First-principles data

Within HSE06, carbon-site tungsten in 3C-SiC [F-43m] is found to have a shortest W–Si separation, defect charge +2 of 2.27 Å, a W displacement from the ideal lattice site, charge state +2 of 0.95 Å, a shortest W–Si separation, defect charge +1 of 2.25 Å, a W displacement from the ideal lattice site, charge state +1 of 1.00 Å, a shortest W–Si separation, defect charge 0 of 2.23 Å and a W displacement from the ideal lattice site, charge state 0 of 1.06 Å.